First-principles data

Compound & Space group & Functional & Highest polar longitudinal frequency [cm-1] \\
\hline
CuLaO2 & #194 & r2SCAN & 700 \\